Calculated properties

| Formula | Space group | System | Method | Remark | Result |
|---|---|---|---|---|---|
| hexagonal TiB2 | P6/mmm, #191 | interstitial C atom, most stable site, C taken from CH4 with release of H2 | PBEsol on rescaled r2SCAN geometries | not checked against measurements | solution energy (without zero-point energy) 7.30 eV; solution energy (with zero-point energy from r2SCAN) 6.76 eV |
| an extra Sb atom in amorphous SiBCN with 8% H | - | charge 0, mean over cells' lowest sites | r2SCAN meta-GGA | not checked against measurements; the glass is a bond-switching model; the guest binds to a flaw of the glass in some cells; the glass settled further in some cells; an electronic state is unsure | solution energy (against bulk Sb) 1.10 eV; solution energy (against a free Sb atom) -1.44 eV |
| trigonal Ta2C | P-3m1, #164 | Zn substituting for Ta | r2SCAN meta-GGA | not checked against measurements | solution energy (against bulk Zn and bulk Ta) 2.98 eV |
| Nb | Im-3m | interstitial Li | PBEsol on r2SCAN geometries | not checked against measurements | solution energy (against bulk Li) 3.58 eV |
| cubic TiC | Fm-3m, #225 | interstitial In atom | r2SCAN meta-GGA | not checked against measurements; it pushes an atom of C off its site | solution energy (against bulk In) 9.21 eV |
| Ni3Si | Pm-3m | V on Si's site | r2SCAN meta-GGA | not checked against measurements | solution energy (against bulk V and bulk Si) 0.97 eV |
| tetragonal W2N | I41/amd, #141 | Si substituting for N | r2SCAN meta-GGA | not checked against measurements; the host's order may not be its lowest; the ideal crystal is unstable in this method | solution energy (against bulk Si and N2) 4.78 eV |
| cubic OsAl | Pm-3m, #221 | Mn substituting for Al | optB86b-vdW on r2SCAN geometries | not checked against measurements | solution energy (against bulk Mn and bulk Al) 0.60 eV |
| hexagonal Ti2AlN | P63/mmc, #194 | Fe substituting for Al | optB86b-vdW on r2SCAN geometries | not checked against measurements | solution energy (against bulk Fe and bulk Al) 1.36 eV |
| interstitially incorporated Rh in amorphous Zr2Al2O7 | - | charge +2, Fermi level at mid-gap, mean over cells' lowest sites | PBEsol on r2SCAN geometries | not checked against measurements; a learned potential made the glass | solution energy (against bulk Rh) 2.63 eV; solution energy (against a free Rh atom) -4.04 eV |
| Ta2AlC | P63/mmc | Si on C's site | PBEsol on r2SCAN geometries | not checked against measurements | solution energy (against bulk Si and diamond) 3.92 eV |
| interstitially incorporated K in amorphous Ni55W45 | - | relaxed from the largest voids, mean over sites | RPBE on r2SCAN geometries | not checked against measurements; a learned potential made the glass | solution energy (against bulk K) 5.53 eV |